DFT results

A Ni-on-As substitution (Ni_As) in triclinic AsNbO4 [P-1, No. 2] (substitution level 1/6) was studied in DSH (remark: doubtful: this method may have relaxed the cell to another structure than the given one), where its calculated largest gap near EF equals 2.037 eV and its calculated HOMO-LUMO gap equals 2.037 eV.
ScHfIrCo [F-43m] was studied in PBEsol, where its stiffness matrix element C12 equals 135.1 GPa, its stiffness matrix element C44 equals 76.67 GPa, its maximum local spin moment equals 0.969 Bohr magnetons, its VRH Poisson's ratio equals 0.326, its speed of sound (longitudinal, polycrystalline) equals 4.623 km/s and its polycrystalline transverse sound velocity equals 2.349 km/s.
Within TASK, a (110) slab of tetragonal AuGeP2 [I-42d, No. 122] (3.9 Å thick) is found to have a work function of 5.18 eV.
Within r2SCAN+rVV10, a neutral Ta-site vacancy (V_Ta) in monoclinic FeTa2S6 [C2/m, No. 12] (27-site supercell, all Δμ = 0 relative to the elemental phases) is found to have an energy of formation of 6.35 eV.